DFT results

| formula | symmetry | case | functional | remark | quadrupole coupling constant CQ(²⁷Al) [MHz] | net spin within the atom's Voronoi cell [electrons] |
|---|---|---|---|---|---|---|
| wurtzite AlN | #186 | P at the N position, charge +3, spin 1/2, about C1 symmetry, nucleus: Al with 4 N at 1.87 to 2.01 Å, 3.06 Å from the atom with the most spin | PBEsol on HSE06 geometries | a lower, rearranged state exists | 10.3 | 0.008 |
| sapphire (Al₂O₃) | - | interstitial H complexed with an O vacancy, charge 0, spin 1/2, about C1 symmetry, nucleus: Al with 1 H at 1.65 Å and 5 O at 1.85 to 2.00 Å, 3.43 Å from the atom with the most spin | r2SCAN on HSE06 geometries | this charge is never the stable one | -6.02 | 0.044 |